{"formula": "amorphous Ga-Zn oxide (Ga:Zn = 1:2)", "case": "O atom (bonded to 2 Ga and 1 Zn; 2.82 Å from the defect) at an O vacancy with one H 2.8 Å away (charge -1; as H on metal; the missing O was bonded to 3 Ga; the metals nearest to the vacant site are Ga at 1.5 Å, Ga at 1.6 Å, Ga at 2.5 Å, Zn at 3.3 Å and Zn at 3.7 Å)", "xc": "LAK on r²SCAN geometries", "remark": "such values missed their lab check; a learned potential made the glass; metals trap two of the electrons, and in HSE06 such forms are almost never as stable as charge +1", "quadrupole coupling C_Q of ¹⁷O [MHz]": 4.93}
{"formula": "amorphous InGaZnO₄ quenched at 3 K/ps", "case": "Zn atom (with a share of the trapped electrons; neighbours O at 1.96, 2.07 and 2.16 Å; nearest metal Ga at 2.42 Å; 1.78 Å from the defect) at an O vacancy with one H 2.2 Å away (charge -1; as H on metal; the missing O was bonded to 1 In, 1 Ga and 2 Zn; the metals nearest to the vacant site are Ga at 1.7 Å, Zn at 1.8 Å, Zn at 2.3 Å, In at 2.4 Å and Zn at 2.9 Å)", "xc": "HSE06 on r²SCAN geometries", "remark": "such values missed their lab check; a learned potential made the glass; metals trap two of the electrons, and in HSE06 such forms are almost never as stable as charge +1", "quadrupole coupling C_Q of ⁶⁷Zn [MHz]": 24.4, "field-gradient asymmetry η": 0.74}
{"formula": "the gas-phase ligand exchange TiH2Cl2 + SiH4 → TiH3Cl + SiH3Cl", "xc": "collision-limit rate theory on CCSD(T)//ωB97X-D3(BJ)", "remark": "not checked against measurements; no saddle was found, and the real rate may be far lower; the pair may lose H2 instead; one step's saddle wasn't found in DFT", "log10 of an upper bound on the rate constant in cm³ molecule⁻¹ s⁻¹ (100 °C, high-pressure limit)": -27.2, "log10 of an upper bound on the rate constant in cm³ molecule⁻¹ s⁻¹ (200 °C, high-pressure limit)": -23.3, "log10 of an upper bound on the rate constant in cm³ molecule⁻¹ s⁻¹ (300 °C, high-pressure limit)": -20.7, "log10 of an upper bound on the rate constant in cm³ molecule⁻¹ s⁻¹ (400 °C, high-pressure limit)": -18.9}
{"formula": "bare Cu2O(111)", "case": "surface O atom (bonded to Cu, and to C and Al of the adsorbate; 0.7 Å above the adsorbate-free surface's top heavy atom) beside reacted AlMe3 (split into CH3Al (on O), CH3 (on O) and CH3CuO (with CuO from the slab, with no bond to the surface)), coverage 0.81 per nm²", "xc": "HSE06 ΔSCF on r²SCAN+rVV10 geometries", "remark": "its lab check passed, but had no case like this; another termination may be more stable; the surface is metastable, as it has a lower form; includes a rearrangement of the slab; other products may be lower", "core-level O 1s binding energy (from the vacuum level of the adsorbate-free surface, calibrated to one measured line) [eV]": 536.85, "core-level O 1s binding-energy shift (relative to the substrate's own line) [eV]": 1.18}
{"formula": "cubic NbC (niobium carbide)", "sg": "Fm3̄m", "case": "magnesium incorporated on the niobium sublattice, rich limits from the elemental reference phases or the onset of spontaneous vacancy formation, neglecting secondary compound phases", "xc": "r²SCAN", "remark": "not checked against measurements", "solution energy (Nb-rich, Mg from bulk Mg) [eV]": 0.33, "solution energy (C-rich, Mg from bulk Mg) [eV]": 0.27}
{"formula": "cubic ZrN (zirconium nitride)", "sg": "Fm3̄m", "case": "free-standing [110] NW (diameter 1.07 nm), 24 atoms/cell, cell formula Zr₁₂N₁₂, 300 K, I ∥ wire axis", "xc": "RPBE on rescaled r²SCAN geometries", "remark": "not checked against measurements", "ballistic conductance (Fermi level shifted by -0.2 eV) [G₀]": 5.01, "ballistic conductance (Fermi level shifted by -0.1 eV) [G₀]": 4.99, "ballistic conductance (Fermi level shifted by +0.1 eV) [G₀]": 5.27, "ballistic conductance (Fermi level shifted by +0.2 eV) [G₀]": 5.00}
{"formula": "amorphous In-Ga mixed oxide with a molar In-to-Ga ratio of 1:5", "case": "O atom (bonded to 1 In and 2 Ga; 3.91 Å from the defect) at interstitial H (charge +1; as a hydroxyl; nearest metals Ga at 2.5 Å, In at 2.6 Å, Ga at 2.6 Å, Ga at 2.7 Å and In at 2.8 Å)", "xc": "HSE06 on r²SCAN geometries", "remark": "such values missed their lab check; a learned potential made the glass", "quadrupole coupling C_Q of ¹⁷O [MHz]": 5.70}
{"formula": "the aqueous cleavage of the Si-O bond of Si(CH3)2-O in the ring Si(CH3)2O(SiH2O) (a cluster model of a low-k organosilicate) by H3PO4", "case": "3 further explicit waters, etchant at 1 mol/L, associative path", "xc": "r²SCAN-D4/SMD//B3LYP-D4", "remark": "this method missed its lab check; in ωB97M-V/SMD it lies below a neighboring minimum, so is no barrier from that side", "Gibbs energy of the second transition state relative to the separated reactants (2 H transfers, 25 °C) [kJ/mol]": 34.2}
{"formula": "parallel bilayer of Bi2Te3 midway between AbCaB CaBcA and AbCaB AbCaB stacking", "case": "stacking written from the bottom layer up, anion sites capitalized", "xc": "rev-vdW-DF2", "remark": "not checked against measurements; sensitive to the choice of valence shells", "energy relative to AbCaB CaBcA stacking [meV per unit cell]": 62.10, "interlayer spacing between the facing atomic planes [Å]": 3.093}
{"formula": "cubic Ru-Al compound RuAl", "sg": "Pm3̄m", "case": "vacancy-mediated rhodium diffusion, on the Al sublattice, in a pair with one Al vacancy", "xc": "RPBE on r²SCAN geometries", "remark": "the same calculation in r2SCAN missed its lab check; a lower, disordered structure isn't counted; an upper bound; the vacancy wasn't relaxed in its final electronic state", "activation energy of diffusion at a fixed vacancy concentration [eV]": 2.65}
{"formula": "an extra Rh atom in phosphosilicate glass with one P to eight Si", "case": "charge 0, mean over cells' lowest sites", "xc": "r²SCAN", "remark": "not checked against measurements; the glass is a bond-switching model", "solution energy (against bulk Rh) [eV]": 3.19, "solution energy (against a free Rh atom) [eV]": -2.22}
{"formula": "amorphous HfO₂ on an amorphous InGaZn₄O₇ substrate", "case": "O atom (bonded to 1 H at 0.98 Å, 1 Ga at 1.99 Å and 1 In at 2.18 Å; bonded to the added H; 5.4 Å into the amorphous InGaZn4O7 from the interface) at Si on Zn's site with added H (charge +3; 3.7 Å into the amorphous InGaZn4O7 from the interface) in a stack", "xc": "r²SCAN ΔSCF on HSE06 geometries", "remark": "atoms' shifts narrowly missed their lab check; one small model of the interface; includes a wider rearrangement of the stack", "core-level O 1s binding-energy shift (relative to the mean line inside the amorphous InGaZn4O7 without the defect) [eV]": 2.10}